Simulation summary

C₂H₈CuMoN₂O₄ (space group P2₁/c) | r2SCAN+rVV10 | average electron effective mass: 18.00 m0
BaCu2F8 (space group I-4) | r2SCAN | average electron effective mass: 19.00 m0
C₁₈H₁₈Eu₂N₂O₂₂ (space group P1̄) | r2SCAN+rVV10 | average electron effective mass: 27.00 m0
ordered CuIn₀.₅Ga₀.₅S₂ (space group I4̄) | r2SCAN | average electron effective mass: 0.15 m0
NH₄V₃O₇ (space group P1̄) | r2SCAN+U+rVV10 | average electron effective mass: 7.30 m0
K3CaV2O8 (space group C2/m) | r2SCAN | average electron effective mass: 27.00 m0
CsSnBrF₂ (space group Cm) | r2SCAN+rVV10 | average electron effective mass: 0.68 m0
vanadium monoxide (space group Pmmn) | r2SCAN+U | average electron effective mass: 0.74 m0
K₄Au₆S₅ (space group P6̄2c) | r2SCAN+rVV10 | average electron effective mass: 0.32 m0
BaIn4Te7 (space group Pmn21) | r2SCAN+rVV10 | average electron effective mass: 0.38 m0
SrCu₂GeS₄ (space group I4̄2m) | r2SCAN | average electron effective mass: 0.52 m0
BaMo(BO₃)₂ (space group P1̄) | r2SCAN+U | average electron effective mass: 3.10 m0
Lu₃Mg₂VS₈ (space group R3̄m) | r2SCAN | average electron effective mass: 2.90 m0
K3Cd2Cl7 (space group I4/mmm) | r2SCAN+rVV10 | average electron effective mass: 0.49 m0
C26H34Ag2N10O6 (space group P-1) | r2SCAN+rVV10 | average electron effective mass: 7.50 m0
Ba₈As₃PCl₄ (space group R3̄m) | r2SCAN+rVV10 | average electron effective mass: 0.48 m0